At the DFT-r2SCAN level, BeLiP [P4/nmm, no. 129] (absolute temperature 600 K) shows a κ_L ∥ a (within one 100 nm grain) of 4.3 W m-1 K-1, an intragrain lattice thermal conductivity along b for a grain size of 100 nm of 4.3 W m-1 K-1 and a c-axis lattice thermal conductivity of a single 100 nm grain of 2.0 W m-1 K-1.

According to DFT-r2SCAN, M'-type O4TaTb has a specific isochoric heat capacity c_v at T = 298 K of 0.281 kJ/(kg K).